1. Ni-substituted polar orthorhombic ZrO2 with Ni on 9.38% of cation sites and 4.69% of the O sites vacant to compensate it, stress-free, single Zr29Ni3O61 special quasirandom structure, lowest-barrier path found without constraints for polarization reversal in 32 formula units: PBEsol (remark: not checked against measurements; its saddle is one of uniform reversal) switching barrier 11.9 meV per formula unit
2. clean cobalt (0001) surface, ordered monolayer of the sulfonic acid C12H26O3S (R-SO3H → RSO3* + ½ H2, R = dodecyl), coverage 4.76 molecules nm⁻², 1 per surface cell: rev-vdW-DF2 (remark: this kind of calculation missed its lab check) monolayer thickness (from the uncoated surface's top atom to the molecules', not counting H) 15.5 Å
3. CN* on the Si-terminated RhSi(011) surface (MnP structure type, axes b < a < c): rev-vdW-DF2 net Bader charge on the adsorbate -0.85 e, work function change on adsorption (one adsorbate per 1.58 nm²) 0.70 eV, highest harmonic wavenumber of the adsorbate 2163 cm-1
4. gas-phase EI fragmentation W(O)H + e⁻ → [WO]⁺ + H + 2e⁻: r2SCAN-D4//ωB97X-D3(BJ) (remark: not checked against measurements) thermochemical threshold energy at 0 K 10.68 eV
5. cubic Mo3Si (trimolybdenum silicide) (#223), (111) surface, outer planes as cut: Si/Mo3/Si/Mo3 at depths of 0.0/0.7/1.4/2.1 Å: rev-vdW-DF2 (remark: not checked against measurements) work function 4.58 eV
6. gas-phase reaction NbCl4I → NbCl4 + I: a collision-limit estimate on PBE0-D3(BJ) (remark: not checked against measurements) log10 of an upper bound on the high-pressure rate constant in s⁻¹ (200 °C) 1.0, log10 of an upper bound on the high-pressure rate constant in s⁻¹ (300 °C) 3.7, log10 of an upper bound on the high-pressure rate constant in s⁻¹ (400 °C) 5.6
7. tetragonal RhSn2 (#140), structure optimized with r2SCAN: LAK + Boltzmann transport with a constant mean free path (remark: the same calculation in r2SCAN missed its lab check) ordinary weak-field Hall coefficient at 295 K (negative if electron-like) (field along a) 1.95 ×10⁻¹⁰ m³/C, ordinary weak-field Hall coefficient at 295 K (negative if electron-like) (field along c) 0.184 ×10⁻¹⁰ m³/C, ordinary weak-field Hall coefficient at 295 K (negative if electron-like) (averaged over directions) 1.36 ×10⁻¹⁰ m³/C
8. ordinary oxygen site in the vicinity of the interface of amorphous SiO2 on amorphous InGaZnO4, 0.1 Å into the amorphous SiO2 from interface 2, total charge +1, reaction: O-H → H on another O, sought towards the channel's middle: r2SCAN (remark: one path at one site in one model; only H's modes are counted; not checked against measurements) zero-point correction to the forward barrier (with hydrogen) -0.101 eV, zero-point correction to the forward barrier (with deuterium) -0.071 eV, zero-point correction to the reverse barrier (with hydrogen) -0.135 eV, zero-point correction to the reverse barrier (with deuterium) -0.095 eV, zero-point correction to the reaction energy (with hydrogen) 0.034 eV, zero-point correction to the reaction energy (with deuterium) 0.024 eV
9. removal of one fluorine atom from an isolated CF2ICF2I molecule to leave CF2ICFI, parent molecule: tetrafluoro-1,2-diiodoethane: PBE0-D3(BJ)//ωB97X-D3(BJ) (remark: not checked against measurements) bond dissociation energy at 0 K 4.62 eV
10. gas-phase dissociative ionization e⁻ + IrCp(C2H4) → Ir(C2H4) + Cp⁺ + 2 e⁻: B2GP-PLYP-D3(BJ)//ωB97X-D3(BJ) (remark: not checked against measurements) thermochemical threshold energy at 0 K 12.23 eV
11. In-Ga-Zn oxide (amorphous, 1:4:1 metal atomic ratio), O atom (bonded to 2 Ga and 1 Zn; 2.56 Å from the defect) at an O vacancy holding two H (charge 0; as two H on metals; the missing O was bonded to 1 In and 2 Ga; nearest metals Ga at 2.1 Å, Ga at 2.4 Å, In at 2.5 Å, Ga at 2.9 Å and Ga at 3.3 Å): r2SCAN (remark: such values missed their lab check; a learned potential made the glass) quadrupole coupling C_Q of ¹⁷O 4.55 MHz, field-gradient asymmetry η 0.04
12. La interstitial in a-LaAlO3, average of the lowest-energy sites of the cells: r2SCAN+rVV10 on r2SCAN geometries (remark: not checked against measurements; a learned potential made the glass; charge or spin leaves the guest in some cells) transition level above valence band (+3/+2) 3.21 eV
13. bare Mo(110) surface, Zr atom (bonded to 4 N) of intact adsorbed Zr(NMe2)4, 0.89 nm⁻² coverage: r2SCAN ΔSCF on r2SCAN+rVV10 geometries (remark: its lab check passed, but had no case like this; its calibration, in a metal, may not carry over; less sure for a transition metal in a compound) core-level Zr 3d5/2 binding energy (from the Fermi level, calibrated to one measured line) 179.81 eV
14. gas-phase dissociative ionization e⁻ + SiI(OMe)2 → SiI(OMe)⁺ + OCH3 + 2 e⁻: PBE0-D3(BJ)//ωB97X-D3(BJ) (remark: not checked against measurements) thermochemical threshold energy at 0 K 11.45 eV
15. tetragonal Mg2Rh5GeB2 (#127), structure optimized with r2SCAN: LAK mean Fermi velocity 5.03 ×10⁵ m/s
16. solid C11H23PSi (SMILES C[Si](C)(C)P1C2CCCC1CCC2), molecular solid, P21/c, 4 f.u. per primitive cell: r2SCAN+rVV10//rev-vdW-DF2 (remark: the same calculation in rev-vdW-DF2 missed its lab check on differences between like compounds) static sublimation energy (no vibrations) 105.0 kJ/mol, sublimation enthalpy at 298 K (estimated as the static energy minus 2RT) 100.0 kJ/mol
17. one N atom replacing one O atom in a-InGaZnO4 at a reduced density of 5.24 g/cm³, O site originally coordinated by two Zn at 1.99 and 2.00 Å and two In at 2.05 and 2.16 Å: HISS (remark: a learned potential made the glass; not checked against measurements, and a related check on crystals missed; one site in one model) reaction energy of filling the O vacancy (negative if favourable) (from ½N2, charge 0 when empty and -1 when filled, Fermi level at the conduction band minimum) -0.03 eV, reaction energy of filling the O vacancy (negative if favourable) (from ½N2, charge +2 when empty and -1 when filled, Fermi level at the conduction band minimum) -1.37 eV
18. pristine W(110), reaction [S]* + AlMe2(OiPr) → Me* + [S]AlMe(OiPr)* (AlMe2(OiPr) = isopropoxodimethylaluminium) at a full inhibitor layer of butanethiol (bound by BuSH → C4H9* + S* + ½ H2; 2.7 per nm²), 1.48 nm² surface unit cell, gas-phase pressure of 10 Pa: transition-state theory on optB88-vdW//r2SCAN+rVV10 (remark: not checked against measurements; an unconfirmed saddle; the product can fall back, so it assumes a further step that takes 1 s; the separated products may be too high; with estimated vibrations) log10 of the net rate per site in s⁻¹, ignoring competing reactions (150 °C) -15.7, log10 of the net rate per site in s⁻¹, ignoring competing reactions (250 °C) -15.7, log10 of the net rate per site in s⁻¹, ignoring competing reactions (350 °C) -15.7
19. Hf-substituted perovskite SrTiO3 (1 Hf on Ti sites per 8 formula units), stress-free, space group R3, pseudocubic axes a ≤ b ≤ c: PBEsol (remark: the same calculation in r2SCAN+rVV10 missed its lab check; the cell is polar, so this may be a frozen ferroelectric's response; omits the quantum motion that keeps real SrTiO3 non-polar) soft-mode frequency along a 147 cm-1, soft-mode frequency along b 147 cm-1, soft-mode frequency along c 147 cm-1, soft-mode share of the ionic permittivity along a 0.18, soft-mode share of the ionic permittivity along b 0.18, soft-mode share of the ionic permittivity along c 0.18
20. Sc–Ga pair (neutral atoms, isolated), lowest state found, impact parameter b = 0, vs. Ecm: scalar-relativistic ωB97M-V (remark: not checked against measurements) distance of closest approach (at 1 eV) 2.065 Å, distance of closest approach (at 3 eV) 1.861 Å, distance of closest approach (at 10 eV) 1.556 Å, distance of closest approach (at 30 eV) 1.280 Å, distance of closest approach (at 100 eV) 0.994 Å, distance of closest approach (at 300 eV) 0.740 Å
21. an isolated pair of neutral Tc and Ru atoms, lowest electronic state found, classical scattering by the repulsive part of the potential, by centre-of-mass energy: scalar-relativistic CCSD(T) (remark: not checked against measurements; less sure, as one determinant describes the pair poorly) momentum-transfer cross section (at 100 eV) 4.39 Å², momentum-transfer cross section (at 300 eV) 2.99 Å², momentum-transfer cross section (at 1000 eV) 1.78 Å², momentum-transfer cross section (at 3000 eV) 0.956 Å²
22. amorphous In-Zn oxide (In:Zn = 1:5), In atom (bonded to 5 O; 3.43 Å from the defect) at an O vacancy (charge +2; the missing O was bonded to 4 Zn; nearest metals Zn at 1.9 Å, Zn at 2.0 Å, Zn at 2.1 Å, Zn at 2.5 Å and Zn at 2.9 Å): r2SCAN (remark: not checked against measurements; a learned potential made the glass; without the cell's charged background, about 0.2 eV higher per unit of positive charge; with the core hole its sign may differ) initial-state In 1s binding-energy shift (relative to its element's mean in the defect-free film) 0.03 eV, initial-state In 1s binding-energy shift (relative to the same atom without the defect) -0.34 eV
23. the gas-phase ion-pair formation e⁻ + Al(OH) → Al⁺ + OH⁻ + e⁻: PBE0-D3(BJ)//ωB97X-D3(BJ) (remark: not checked against measurements) thermochemical threshold energy at 0 K 9.91 eV
24. 3C-silicon carbide (#216), Ti_i, defects of charge +4 at 1 × 10²⁰ cm⁻³, no scattering by free electrons or holes: r2SCAN + T-matrix and Boltzmann transport (remark: this method missed its lab check on dopants that give free carriers; the defect's scattering is probably a little low) mean phonon-defect scattering rate (2 THz) 0.35 ns⁻¹, mean phonon-defect scattering rate (3 THz) 2.1 ns⁻¹, mean phonon-defect scattering rate (4 THz) 8.1 ns⁻¹, mean phonon-defect scattering rate (6 THz) 68 ns⁻¹, mean phonon-defect scattering rate (8 THz) 260 ns⁻¹, mean phonon-defect scattering rate (12 THz) 210 ns⁻¹
25. gas-phase dissociative electron attachment e⁻ + GeCl3(acac) → GeCl2(acac)⁻ (rearranged) + Cl, acac: acetylacetonato: B2GP-PLYP-D3(BJ)//ωB97X-D3(BJ) (remark: not checked against measurements) thermochemical threshold energy at 0 K 0.14 eV
26. HF adsorbed on bare GaAs(110), coverage 0.74 per nm², intact: RPBE-D3//r2SCAN+rVV10 (remark: the same calculation in r2SCAN+rVV10 missed its lab check) adsorption energy (negative if bound) -0.38 eV
27. Cr adatom on free-standing monolayer 2H-MoTe2: rev-vdW-DF2 (remark: the same atoms are lower as another defect; such values missed their lab check) transition level above valence band (+1/0) 0.55 eV, transition level below conduction band (+1/0) 0.56 eV, transition level relative to the vacuum level (+1/0) -4.53 eV
28. α-alumina (#167), Ca_Al, ground-state structure at each charge state q: HSE06 (remark: the supercell may bias an open shell's anisotropy; not checked against measurements) lowest principal value of the elastic dipole (positive if it expands the crystal) (charge 0) 17.7 eV, middle principal value of the elastic dipole (positive if it expands the crystal) (charge 0) 19.5 eV, highest principal value of the elastic dipole (positive if it expands the crystal) (charge 0) 24.8 eV
29. the gas-phase reaction SnMe3(OtBu) → SnMe3 + OtBu: PBE0-D3(BJ) (remark: not checked against measurements) bond dissociation enthalpy at 298 K 330.3 kJ/mol, reaction entropy at 298 K and 1 bar 180 J/(mol K)
30. reaction Rh(C2H4)(Cp)* → Rh(Cp)* + C2H4* on Rh(211): r2SCAN+rVV10//rev-vdW-DF2 (remark: this method puts whole depositions too far uphill; the slab's lower magnetic state isn't used) reaction energy (each species adsorbed separately) -0.85 eV
31. otherwise H-covered Si(001)-2×1, with one Ga atom in the nearest like top site that isn't bonded to the site, reaction SiHCl3(g) → SiHCl2* + Cl* (dissociative adsorption) at the two atoms of one dimer (bare Si and bare Si), no H on Ga, 2.36 nm² cell: rev-vdW-DF2//r2SCAN+rVV10 (remark: not checked against measurements) adsorption energy before reaction (negative if bound) -0.46 eV, reaction energy (from the separated reactants to the product) -2.28 eV
32. hydroxylated (-111) surface of monoclinic HfO2 with 2.3 terminal OH/nm² and 2.3 bridging OH/nm², band of the antisymmetric Hf-O stretch of O bonded to three Hf (mixed with the bend of OH bonded to two Hf; skeletal bend at Hf bonded to seven O; one mode per cell) at the reacting site after the step O-HfCl3* + H2O → O-HfCl2(OH)* + HCl (earlier: HfCl4 binds at O-H and loses Cl as HCl), cell area 1.3 nm²: PBEsol (remark: such values missed their lab check in r2SCAN+rVV10; the product may have lower forms) harmonic wavenumber 696 cm-1